First-principles data

- RuPt2AgAl4 [R-3m]: GGA-PBEsol calculated bandgap 0.00 eV
- Sr2LaTaO6 [C2/m], -2% biaxial strain in the (001) plane: HSE calculated bandgap 5.05 eV